Compound  Case  Functional  Remark  Result
gas-phase reaction HN(CH3)2 + cyclo[OSiH2OSiH2] → CH3N(CH3)SiH2OSiH2OH  second reactant: a molecular model of a siloxane ring of two Si; surface modeled: silica  ωB97M-V//ωB97X-D3(BJ)  not checked against measurements  ΔH‡ (298 K, singlet path, vs. separated reactants) 3.9 kJ mol⁻¹
gas-phase reaction Co(acac)(C2H4)2 + H2 → CoH(C2H4)2 + Hacac  acac: acetylacetonato  ωB97M(2)//PBE0-D3(BJ)  not checked against measurements; the saddle lies below the separated products; a ground state's spin is unsure; oxidative addition wasn't searched  single-step enthalpy barrier at 298 K from separated reactants 115.3 kJ mol⁻¹
gas-phase reaction Pt(MeCp)Me3 + NH3 → Pt(MeCp)Me2(NH2) + CH4  -  CCSD(T)//PBE0-D3(BJ)  not checked against measurements; the barrier from the reactants' complex may be much higher  single-step enthalpy barrier at 298 K from separated reactants 202.2 kJ mol⁻¹
gas-phase reaction SiCl3OCH(CH2N(CH3)2)(CH3) → CH3N(CH3)CH2C(CH3)O + SiHCl3  -  ωB97M(2)//PBE0-D3(BJ)  the same calculation in ωB97M-V missed its lab check on main-group barriers  activation enthalpy of an individual reaction step at 298 K 250.8 kJ mol⁻¹
gas-phase reaction Hacac → CH3C(O)CHCCH2 + H2O  Hacac: acetylacetone (enol)  CCSD(T)//PBE0-D3(BJ)  the same calculation in ωB97M-V missed its lab check on main-group barriers  activation enthalpy of an individual reaction step at 298 K 378.1 kJ mol⁻¹
gas-phase reaction CH3N(CH3)CH2CH2NCH2 → HN(CH3)2 + CH2CHNCH2  -  ωB97M-V//PBE0-D3(BJ)  this method missed its lab check on main-group barriers  activation enthalpy of an individual reaction step at 298 K 227.6 kJ mol⁻¹
gas-phase reaction Te(OEt)2 → TeH(OEt) + MeCHO  -  r2SCAN-D4//PBE0-D3(BJ)  not checked against measurements  single-step barrier height in enthalpy at 298 K 165.1 kJ mol⁻¹
gas-phase reaction SiH2(NMe2)2 → SiH3(NMe2) + MeN=CH2  -  r2SCAN-D4//PBE0-D3(BJ)  not checked against measurements  single-step barrier height in enthalpy at 298 K 272.0 kJ mol⁻¹
the gas-phase reaction CH2CHCHCH2 → CH2CCCH2 + H2  -  RPBE//PBE0-D3(BJ)  the same calculation in ωB97M-V missed its lab check on main-group barriers  activation enthalpy of an individual reaction step at 298 K 427.7 kJ mol⁻¹
gas-phase reaction GaMe2(NiPr2) → GaHMe2 + iPrN=CMe2  -  CCSD(T)//PBE0-D3(BJ)  not checked against measurements  single-step barrier height in enthalpy at 298 K 137.8 kJ mol⁻¹
gas-phase oxidative addition Rh(C2H4)2(acac) + HCl → RhH(C2H4)2(acac)Cl  acac: acetylacetonate  r2SCAN-D4//ωB97X-D3(BJ)  the same calculation in ωB97M-V missed its lab check on activation energies  ΔH‡ (298 K, singlet path, vs. separated reactants) 30.6 kJ mol⁻¹
the gas-phase reaction V(NMe2)4 → VH(NMe2)3 + MeN=CH2  -  ωB97M-V//PBE0-D3(BJ)  not checked against measurements  single-step barrier height in enthalpy at 298 K 202.7 kJ mol⁻¹; ΔG^‡ for one step at 298 K, 1 bar 203 kJ mol⁻¹; ΔG^‡ for one step at 500 K, 1 bar 202 kJ mol⁻¹; ΔG^‡ for one step at 700 K, 1 bar 200 kJ mol⁻¹